First-principles data

wurtzite ZnO in P6_3mc, N at the O position paired with In at the Zn position, C3v-symmetric defect, net charge 0; r2SCAN meta-GGA; mean N–Zn distance (defect N to 3 Zn neighbours): 1.929 angstrom; total magnetic moment (spin contribution): 0 μB